Calculated properties

| Crystal | Space group | Functional | Remark | Electron effective mass m* [m_e] |
|---|---|---|---|---|
| Cd2Zn2S3Se | Pmm2 | r2SCAN | - | 0.16 |
| CdBe5S4Te2 | #156 | SCAN | - | 0.49 |
| AuZrAsO5 | #15 | HSE06 | - | 0.61 |
| SrTlO6I | #149 | PBEsol+D3 | - | 0.40 |
| ZrSe2Cl2 | #12 | r2SCAN+D3(BJ) | - | 0.49 |
| Ti2Ru3P2 | R3m | mTASK | - | 0.75 |
| MgInAlTe4 | #82 | PBEsol+D3 | - | 0.38 |
| diphosphorus triselenide (P2Se3) | #164 | optB88-vdW | - | 0.13 |
| ordered Cs1.5Rb0.5AuP | #6 | r2SCAN+SOC | - | 0.43 |
| ScLuTe3 | Cmc21 | optB88-vdW | doubtful | 0.61 |
| ordered Ba0.25Sr0.75Cl2 | #221 | r2SCAN | - | 0.60 |
| ordered NaCd0.5Zn1.5Al0.5Ga0.5Se4 | #1 | PBEsol | - | 0.14 |
| PbSn2ZnSe2S2 | #8 | r2SCAN | - | 0.42 |
| Mg2CdSn2Te5 | #160 | PBEsol | - | 0.54 |
| Sr2CdAsSb | #36 | TASK | - | 0.20 |
| MgGeAs2O8 | C2/m | MVS | - | 0.41 |